γ-Fe2SiO4 (Fd-3m) was studied in DFT-r2SCAN, where its mean screening shift of O 1s equals 1.70 eV.

Within DFT-r2SCAN, double perovskite Ba2MnMoO6 is found to have a mean screening shift of O 1s of 0.97 eV.